First-principles data

r²SCAN ΔSCF gives Br_O in monoclinic hafnia (P2_1/c) (charge +3, on the O site with 3 Hf at 2.04 to 2.14 Å, atom: Br with 2 O at 2.00 to 2.06 Å and 8 Hf at 2.55 to 3.51 Å, part of the defect) (remark: such values missed their lab check, which had only other elements) a core-level Br 3d binding-energy shift (relative to Br on O's site at charge +1) of 2.12 eV, an initial-state part of the Br 3d shift (relative to Br on O's site at charge +1) of 2.54 eV and a final-state (screening) part of the Br 3d shift (relative to Br on O's site at charge +1) of -0.42 eV.